Computed values

tetragonal BaTiO3, Zn(i); HSE06 + a hydrogenic model with r2SCAN's band mass (remark: the perfect host is probably unstable at 0 K; a lower state may be missing; the host's gap is unsure; this method missed its lab check); ε(+/2+) − E_v 3.37 eV; E_c − ε(+/2+) 0.00 eV; ε(0/+) − E_v 3.37 eV; E_c − ε(0/+) 0.00 eV
1T-HfS2, C(i); r2SCAN+rVV10 with HSE06 band edges (remark: a lower state may be missing); ε(2+/4+) − E_v 0.44 eV; E_c − ε(2+/4+) 1.42 eV